First-principles data

unsupported (111) nanosheet comprising 5 cationic layers of orthorhombic Pca21-Hf0.5Zr0.5O2, polar axis c, Hf and Zr in alternate planes, with 5 H2O taken up on each face per 45 Å² cell by LDA on r2SCAN+rVV10 geometries (remark: not checked against measurements) => energy of the crystal that it was cut from relative to the bulk monoclinic (P21/c) phase 43.3 meV per cation
unsupported (001) nanosheet comprising 6 cationic layers of orthorhombic Pca21-ZrO2, polar axis c, bare, faces named by its polarization as cut by one-shot HSE06 on r2SCAN+rVV10 orbitals and geometries (remark: not checked against measurements) => energy of the crystal that it was cut from relative to the bulk monoclinic (P21/c) phase 62.4 meV per cation
a free-standing (101) film of 5 cation layers cut from tetragonal (P42/nmc) HfO2, indexed on a 3.6 × 3.6 × 5.2 Å cell, with 2 H2O taken up on each face per 45 Å² cell by r2SCAN on r2SCAN+rVV10 geometries (remark: not checked against measurements) => energy of the crystal that it was cut from relative to the bulk monoclinic (P21/c) phase 147.5 meV per cation